Calculated properties

Q: What does r²SCAN give for Zr4BN2 (space group Cmcm)?
A: The incompressibility is 199 GPa.

Q: What does r2SCAN+rVV10 give for Sc2MoO6 (space group P321)?
A: The incompressibility is 170 GPa.

Task: estimate the r2SCAN+rVV10 result for InTe5 (space group Cm).
Answer: incompressibility 42 GPa

Q: What does r²SCAN give for BaBe3O4 (space group P-62c)?
A: The incompressibility is 144 GPa.

Q: What does r2SCAN+rVV10 give for KLaSi(CN2)4 (space group P21212)?
A: The incompressibility is 47 GPa.

Q: What does r²SCAN give for dipotassium ditelluride (space group P63/mmc)?
A: The incompressibility is 13 GPa.

Task: estimate the r²SCAN result for CaTb2S4 (space group I-42d).
Answer: incompressibility 74 GPa

Q: What does r2SCAN+rVV10 give for Na2Bi4O7 (space group C2/c)?
A: The incompressibility is 23 GPa.

Task: estimate the GGA-PBEsol result for gamma-TiAl (space group P4/mmm).
Answer: incompressibility 121 GPa
In the lab, TiAl (γ, P4/mmm) shows a bulk modulus of 111 GPa.

Q: What does r²SCAN give for magnesium zirconium trioxide (space group R-3)?
A: The incompressibility is 156 GPa.

Task: estimate the r²SCAN result for Mg2RuSi2 (space group C2/m).
Answer: incompressibility 101 GPa

Task: estimate the r²SCAN result for Gd2OsAg (space group P4/mmm).
Answer: incompressibility 84 GPa

Q: What does r2SCAN+U give for CeCdV2O8 (space group I-4m2)?
A: The incompressibility is 132 GPa.

Q: What does r²SCAN give for PdCu8 (space group I4/mmm)?
A: The incompressibility is 167 GPa.

Q: What does r2SCAN+D4 give for AlSiSe (space group R-3m)?
A: The incompressibility is 37 GPa.

Q: What does GGA-PBEsol give for Ga2GeTe (space group I-42d)?
A: The incompressibility is 51 GPa.